Computed values

Task: estimate the WC result for TiCo₂B₄ (Immm).
Answer: electronic density of states near the Fermi level (within about 0.2 eV) 0.447 states/eV per atom

Q: What does MS-PBEl give for Co₂PtCu₂Al₃ (Pmm2)?
A: The electronic density of states near the Fermi level (within about 0.2 eV) is 0.395 states/eV per atom.